Formula, Symmetry, Functional, Remark, ΔE_mix vs. Pm In3Ga5As7Sb and Pm Al3Ga5As7Sb [meV per atom]
ordered Al0.25In0.125Ga0.625As0.875Sb0.125, Pm, SCAN+rVV10, doubtful: it includes the strain energy of another functional's geometry, 4.430